Formula, Symmetry, System, Functional, Remark, Result
4H-SiC, "P6_3mc, #186", "(C_{i} + Mg_{Si}) complex, 4H polytype, charge -2, on the Si site with 4 C at 1.88 to 1.89 Å and the C site with 4 Si at 1.88 to 1.90 Å, atom: Si with 5 C at 1.85 to 1.94 Å, 1.9 Å from the defect", HSE06 ΔSCF on r2SCAN geometries, such values missed their lab check; the frozen core may make Si's shifts 10 to 20% too large, core-level Si 2p binding-energy shift (relative to the same site in the perfect crystal) -1.10 eV; core-level Si 2p binding-energy shift (relative to the mean over Si's sites in the perfect crystal) -1.08 eV
VSi2, P6222, "Br trapped at a vacancy of V, Br next to 4 V and 8 Si, one Si atom moved from its own site to a site of V, including the vacancy's formation, Br taken from Br2 gas, removed V referred to the pure element", RPBE on rescaled r2SCAN geometries, not checked against measurements, solution energy (without zero-point energy) 7.11 eV; solution energy (with zero-point energy from r2SCAN) 7.14 eV
AlN(0001) with 3/4 ML of F (1 ML = one per top-layer Al atom), -, "F atom (bonded to W; F-W 1.83 Å) of intact adsorbed WF6, coverage 1.00 per nm²", r2SCAN ΔSCF on r2SCAN+rVV10 geometries, "its lab check passed, but had no case like this; the slab has an unscreened polarization field; the slab's own field lowers the top's lines by roughly 0.55 eV against the substrate's; a bond of the surface opens; less sure, as electrons probably drifted into a level that the hole pulls down", "core-level F 1s binding energy (from the vacuum level of the adsorbate-free surface, calibrated to one measured line) 692.82 eV"
gaseous HCOOH, -, name: formic acid, binary-encounter-Bethe (BEB) theory on G0W0 levels//ωB97X-D3(BJ), not checked against measurements, electron energy at the peak of the ionization cross section 95 eV
Q³ α-cristobalite SiO2(101) surface (4.9 SiOH nm⁻²), -, "band of the Y-O stretch of OH bonded to Y (one mode per cell) at the reacting site before the step Y-O-H* + HfCl4 → Y-O-HfCl3* + HCl (earlier: YCp3 binds at O-H and loses Cp as CpH, then H2O replaces the grafted group's Cp with OH, releasing CpH (twice)), 1.6 nm² cell", rev-vdW-DF2, "not checked against measurements; one OH had gained or lost an atom beforehand, which the equation doesn't show; less sure, as it couples to atoms that were held", "infrared intensity (per cell, field normal to the surface) 130 km/mol"
bare Ag(111), -, "ordered monolayer of the phosphonic acid C7H9O3P (R-PO(OH)2 → RPO3H* + ½ H2, R = benzyl), 4.63 molecules per nm², 2 per cell", r2SCAN+rVV10 on rev-vdW-DF2 geometries, not checked against measurements, "reaction energy per molecule (from the uncoated surface and the gas, negative if favourable) -1.79 eV; work function of the uncoated surface 4.53 eV"
tetragonal GeO2, -, "Cu_{Ge}, net spin 3 μB at charge 0 and 2 μB at charge -1", DD-r2SCAN, such values missed their lab check, "effective phonon energy (charge 0, along the 0/-1 configuration coordinate) 38 meV; relaxation energy (charge -1, from the geometry of charge 0) 1.27 eV; Huang Rhys factor (charge -1, from the geometry of charge 0) 26; effective phonon energy (charge -1, along the 0/-1 configuration coordinate) 42 meV; emission width at 0 K (electron capture at charge 0) 0.59 eV"
aqueous cleavage of the Si-O bond of Si(OH)3-OC2H5 (a cluster model of deposited SiO2) by HF with H3O⁺, -, "3 further explicit waters, etchant at 1 mol/L, its parts already together, an alternative to the lowest path found, associative path", LC-ωPBE-D3(BJ)/SMD//B3LYP-D4, this method missed its lab check, Gibbs energy barrier at 25 °C (largest rise from the reactants or any minimum reached first) 70.9 kJ/mol